| Crystal | Symmetry | Method | Result |
|---|---|---|---|
| ZrTaFe2 | P4/mmm, #123 | r²SCAN | interband part of Im ε(ω) at a photon energy of 3 eV 20; interband part of Im ε(ω) at a photon energy of 5 eV 14 |
| PtCu5Ga2 | Pbam | r²SCAN | interband part of Im ε(ω) at a photon energy of 0.5 eV 131; interband part of Im ε(ω) at a photon energy of 0.75 eV 73; interband part of Im ε(ω) at a photon energy of 1 eV 33; interband part of Im ε(ω) at a photon energy of 1.25 eV 19; interband part of Im ε(ω) at a photon energy of 1.5 eV 12; interband part of Im ε(ω) at a photon energy of 2 eV 12 |
| Ca2Ir2Zn3In | Cm, #8 | r²SCAN | interband part of Im ε(ω) at a photon energy of 3 eV 8.9; interband part of Im ε(ω) at a photon energy of 5 eV 4.3 |
| Sc2TiN3 | I4/mmm | r²SCAN | interband part of Im ε(ω) at a photon energy of 3 eV 5.0; interband part of Im ε(ω) at a photon energy of 5 eV 6.8 |
| YCo2Ga3 | P6/mmm | r²SCAN | interband part of Im ε(ω) at a photon energy of 0.5 eV 78; interband part of Im ε(ω) at a photon energy of 0.75 eV 41; interband part of Im ε(ω) at a photon energy of 1 eV 42; interband part of Im ε(ω) at a photon energy of 1.25 eV 26; interband part of Im ε(ω) at a photon energy of 1.5 eV 30; interband part of Im ε(ω) at a photon energy of 2 eV 17 |
| HfTiGe2Sb2 | P4mm, #99 | r²SCAN | interband part of Im ε(ω) at a photon energy of 3 eV 21; interband part of Im ε(ω) at a photon energy of 5 eV 14 |
| CaIrSb | Pnma | r²SCAN | interband part of Im ε(ω) at a photon energy of 3 eV 9.1; interband part of Im ε(ω) at a photon energy of 5 eV 7.0 |
| LaRhPtGa2 | P4/nmm, #129 | r²SCAN | interband part of Im ε(ω) at a photon energy of 0.5 eV 67; interband part of Im ε(ω) at a photon energy of 0.75 eV 46; interband part of Im ε(ω) at a photon energy of 1 eV 32; interband part of Im ε(ω) at a photon energy of 1.25 eV 21; interband part of Im ε(ω) at a photon energy of 1.5 eV 16; interband part of Im ε(ω) at a photon energy of 2 eV 14 |